DFT results

With optB88-vdW//rev-vdW-DF2, we obtain for Si2H6 adsorbed on silicon-terminated PtSi(011) (lattice axes b < a < c) with a precoverage of 15.8 Si per nm² (in-plane cell area 1.58 nm²) (remark: the same calculation in rev-vdW-DF2 missed its lab check on clean surfaces; the search may have missed a lower arrangement of the layer) an energy of adsorption (negative = exothermic) of -0.50 eV and a weakening of adsorption relative to the clean surface (positive if weaker) of -0.06 eV.
Calculations on C2H2 adsorbed on the mixed aluminum/cobalt-terminated (110) face of CoAl already covered with 4.4 CO species per square nanometer (in-plane cell area 0.91 nm²) with RPBE//rev-vdW-DF2 (remark: the same calculation in rev-vdW-DF2 missed its lab check on clean surfaces) yield an energy of adsorption (negative = exothermic) of -2.21 eV and a weakening of adsorption relative to the clean surface (positive if weaker) of 0.10 eV.
With ωB97M-V//r2SCAN+rVV10, we obtain for InMe3 adsorbed on bare monoclinic ZrO2(001) (molecularly adsorbed at 0.93 per nm²) (remark: not checked against measurements; the surface is metastable, as it has a lower form) an adsorption energy, defined as E(adsorbate/surface) − E(surface) − E(free adsorbate) of -1.57 eV.
With RPBE//rev-vdW-DF2, we obtain for CH3 on Rh(211) in the presence of preadsorbed Cp (1.7 × 10¹⁴ cm⁻²) (in-plane cell area 1.78 nm²) (remark: the same calculation in rev-vdW-DF2 missed its lab check on clean surfaces; the search may have missed a lower arrangement of the layer) an energy of adsorption (negative = exothermic) of -1.81 eV.